Au₁₂Ag₃Cu (#123) by SOGGA11 -> DOS within ~0.4 eV of EF 0.294 states/eV per atom
Ag₇Cu₂(101̄1) slab (#148), 8.3 Å slab by r2SCAN -> mean nearest-neighbour distance 2.641 Å, z_max − z_min of the slab's atomic positions 7.825 Å, minimum nearest-neighbour distance 2.460 Å
ordered WS₁.₅Te₀.₅, Se substituting for S (site 2 of 3) in a sheet, 8.33% Se substitution by r2SCAN+rVV10 (remark: doubtful) -> valence band maximum below the vacuum level 6.0 eV
purple plague (AuAl₂), Re substituting for Au, site fraction 1/16 by PBEsol (remark: doubtful) -> energy of substitution 2.2 eV
Ga₅NP₄ (#82) by TASK -> directional harmonic mean hole mass ⟨1/mh*⟩⁻¹ 0.314 m₀
MoPd₃ (#166) by HSE06 -> DOS within ~0.2 eV of EF 0.737 states/eV per atom, Fermi velocity averaged over the Fermi surface 5.457 10⁵ m/s
Ca3Pt7Cu2 (C2/m) by HSE06 -> DOS within ~0.4 eV of EF 0.404 states/eV per atom
SrSiV₂O₈(101̄0) slab (#147), 9.2 Å slab by HSE06 -> conduction band minimum below the vacuum level 4.8 eV
Hf₃Ti₇Ga₃Sb₃ (#189), As substituting for Sb, site fraction 1/6 by HSE06 -> energy of substitution -1.1 eV
ordered RbMg₀.₅Cd₀.₅F₃ (#225), Cu substituting for Cd, site fraction 1/4 by HSE06 -> energy of substitution 1.7 eV
In3Al3PAs5 (R3), neutral P-on-Al antisite (site 2 of 3), 24-atom cell by r2SCAN -> mean radial displacement of the defect's first coordination shell (positive outward) 0.055 Å, maximum atomic displacement in the host lattice 0.111 Å
Rb₅KAsBi (#156) by MACE-MPA-0 (machine-learned potential) -> E_f -0.3 eV atom⁻¹